First-principles data

YHOS (space group P21/m) was studied in r²SCAN, where its mean distance from Y to its 3 nearest neighbours equals 2.351 Å.